{"compound": "Ru(C2H5)Cl(CO)3(a) → Ru(C2H4)Cl(CO)3(a) + H(a) on the Al-terminated (100) face of RuAl", "method": "r2SCAN+rVV10//rev-vdW-DF2", "remark": "this method puts whole depositions too far uphill", "reaction energy (each species adsorbed separately) [eV]": 0.58}
{"compound": "loss of one I atom from adsorbed SiI2OH to the surface, forming SiIOH* and I*, on Si-terminated MoSi2(112) in the tetragonal phase", "method": "RPBE//rev-vdW-DF2", "remark": "not checked against measurements", "reaction energy (each species adsorbed separately) [eV]": -0.42}
{"compound": "amorphous SiO2 with a methylated surface, used as a model of SiOCH, having 2.8 Si-CH3 and 1.4 OH per square nanometer", "system": "reaction O-H* + SiMe2Cl2 → O-SiMe2Cl* + HCl (SiMe2Cl2 = dichlorodimethylsilane), cell footprint 1.45 nm²", "method": "optB88-vdW//r2SCAN+rVV10", "remark": "not checked against measurements; one patch of a glass that a learned potential made; the slab may have a lower form", "reaction energy (from the separated reactants to the adsorbed products) [eV]": -0.91, "reaction energy (from the separated reactants to the separated products) [eV]": -0.53, "desorption energy of the gaseous product [eV]": 0.38}
{"compound": "amorphous Si3N4 slab bearing 4.3 NH2 and 4.3 NH per square nanometer of surface", "system": "etch step (*N)3Si(NH2) + HF(g) → (*N)3SiF + NH3(g) (HF replacing NH2), Si site, reactant r(Si-N) = 1.73, 1.73, 1.79, 1.79 Å, rupture of the 1.73 Å bond, A_cell = 1.16 nm²", "method": "r2SCAN+rVV10", "remark": "not checked against measurements; its edge-sharing tetrahedra may be unusually reactive; one patch of a glass that a learned potential made; one site of one small amorphous model; the surface is metastable, as it has a lower form", "reaction energy (from the separated reactants to the separated products) [eV]": -1.07, "reaction energy (from the separated reactants to the adsorbed products, before desorption) [eV]": -1.58, "desorption energy of the gaseous product [eV]": 0.51}
{"compound": "reaction Ru(CH2CHCH2)2(cod)* → Ru(CH2CHCH2)(CH2CCH2)(cod)* + H* on Ru(0001)", "system": "cod: 1,5-cyclooctadiene", "method": "RPBE//rev-vdW-DF2", "remark": "this method puts whole depositions too far uphill; a bond is so stretched that an adsorbate may be little more than its pieces", "reaction energy (each species adsorbed separately) [eV]": -0.76}
{"compound": "bond scission of adsorbed CH3CCH that gives CH3CC* and H* on molybdenum (111)", "method": "RPBE//rev-vdW-DF2", "remark": "not checked against measurements", "reaction energy (each species adsorbed separately) [eV]": -0.37}
{"compound": "cyclo[CH(SiH3)CHCHCHCH](ads) → C5H5(ads) + SiH3(ads) over Si-terminated TaSi2 (10-12)", "method": "rev-vdW-DF2", "remark": "not checked against measurements; an adsorbed state has a lower form, perhaps behind a barrier", "reaction energy (each species adsorbed separately) [eV]": -0.55}
{"compound": "stepped H-terminated 4H-SiC(000-1) surface with bilayer-high steps", "system": "reaction H* + H* → H2(g) (recombinative desorption) at two neighbouring atoms of a step's edge (Si-H and Si-H), cell cross-section 2.62 nm² parallel to the surface", "method": "rev-vdW-DF2//r2SCAN+rVV10", "remark": "not checked against measurements", "reaction energy (to the adsorbed products, before desorption) [eV]": 3.01}
{"compound": "bond scission of adsorbed SiCl4 that gives SiCl3* and Cl* on rhodium (211)", "method": "rev-vdW-DF2", "remark": "not checked against measurements", "reaction energy (each species adsorbed separately) [eV]": -2.16}
{"compound": "bare TiN(100)", "system": "reaction MoCl5 → MoCl4* + Cl* at a full inhibitor layer of pivalic acid (bound by tBuCOOH → C5H9O2* + ½ H2; 3.9 per nm²), less one molecule per cell,, 1.78 nm² cell", "method": "r2SCAN+rVV10", "remark": "not checked against measurements; a product has no bond to the surface, and might desorb", "reaction energy (from the separated reactants to the adsorbed products) [eV]": -2.26}
{"compound": "reaction Ir(Cp)* + O* → Ir(cyclo[CCHCHCHCH])* + OH* on Ir(111)", "method": "RPBE//rev-vdW-DF2", "remark": "this method puts whole depositions too far uphill", "reaction energy (each species adsorbed separately) [eV]": 1.60}
{"compound": "CH3(a) → CH2(a) + H(a) on the Si-terminated (111) face of NiSi2", "method": "optB88-vdW//rev-vdW-DF2", "remark": "not checked against measurements", "reaction energy (each species adsorbed separately) [eV]": 1.02}
{"compound": "the reaction B2* → 2 B* on Al/Ni-terminated NiAl(110)", "method": "rev-vdW-DF2", "remark": "not checked against measurements; the surface itself rearranges", "reaction energy (each species adsorbed separately) [eV]": 0.02}
{"compound": "reaction Co(Me-amd)* + H* → Co* + HMe-amd* on Al/Co-terminated CoAl(110)", "system": "HMe-amd: N,N'-dimethylacetamidine, Me-amd: N,N'-dimethylacetamidinate", "method": "r2SCAN+rVV10//rev-vdW-DF2", "remark": "this method puts whole depositions too far uphill; the energy of spin polarization is rev-vdW-DF2's; the program warned about an electronic state; the slab's lower magnetic state isn't used", "reaction energy (each species adsorbed separately) [eV]": 0.52}
{"compound": "reaction Ta((CH3)3CN)(N(CH3)2)(NH2)* → Ta((CH3)3CN)(N(CH3)2)* + NH2* on N-terminated ε-TaN(10-11)", "method": "rev-vdW-DF2", "remark": "this method puts whole depositions too far uphill", "reaction energy (each species adsorbed separately) [eV]": -0.25}
{"compound": "OSiO(ads) → SiO(ads) + O(ads) on Si-terminated RhSi(011) (MnP type, axes b < a < c)", "method": "r2SCAN+rVV10//rev-vdW-DF2", "remark": "not checked against measurements", "reaction energy (each species adsorbed separately) [eV]": 1.44}